First-principles data

PBEsol predicts that Ti diffusion along the bcc-Mo Σ13 (510)[001] symmetrical tilt grain boundary (remark: the same calculation in r2SCAN missed its lab check) has a relative stability of substitutional Ti (energy above the lowest-energy Ti state there) of 0.00 eV, an energy of the Ti–vacancy complex on Mo sites above the most stable Ti configuration there of 1.26 eV and a Ti interstitial(cy) energy relative to the Ti ground-state configuration there of 1.49 eV.
RPBE predicts that Ti diffusion along the Σ5 (310)[001] symmetric tilt grain boundary in fcc Al (remark: the same calculation in r2SCAN missed its lab check) has a relative stability of substitutional Ti (energy above the lowest-energy Ti state there) of 0.00 eV, an energy of the Ti–vacancy complex on Al sites above the most stable Ti configuration there of 0.61 eV and a Ti interstitial(cy) energy relative to the Ti ground-state configuration there of 0.34 eV.